crystal & symmetry & system & functional & largest eigenvalue of κ$_{lat}$ (r2SCAN+U, phonon BTE, T = 300 K) [W/(m·K)] & directionally averaged isotopically pure lattice thermal conductivity κ$_{lat}$ at 300 K from the Boltzmann transport equation with r²SCAN+U [W/(m·K)] & 4-phonon to total scattering rate ratio τ$_{4ph}$⁻¹/τ$_{tot}$⁻¹ for heat-carrying modes (phonon BTE, r2SCAN+U, 300 K) [%] & phonon mean free path at 50% cumulative lattice thermal conductivity at 300 K (BTE, r2SCAN+U) [nm] \\
\hline
Nd2CoAlO6 & R-3 & temperature: 300 & r2SCAN+U & 6.11 & 4.87 & 14 & 19.5 \\